Calculated properties

According to PBEsol, Al5Cu2IrRu (space group Pmm2) has a density of electronic states g(E) within roughly 0.2 eV on either side of the Fermi level of 0.662 states/eV per atom, a spin polarisation of the electronic states near the Fermi level of -19.31 % and a max. atomic spin moment ms of 0.531 μB. According to PBE, rock-salt TiB has a density of electronic states g(E) within roughly 0.2 eV on either side of the Fermi level of 0.613 states/eV per atom and an average Fermi velocity of 5.687 10⁵ m/s. According to RPBE, MoW (space group Cmmm) has a density of electronic states g(E) within roughly 0.2 eV on either side of the Fermi level of 0.537 states/eV per atom and an energy per atom referenced to the P4/mmm structure of 1.83 meV/atom. At the PBE level, SbBP2 (space group R3m) shows a density of electronic states g(E) within roughly 0.2 eV on either side of the Fermi level of 0.300 states/eV per atom and an average Fermi velocity of 5.452 10⁵ m/s.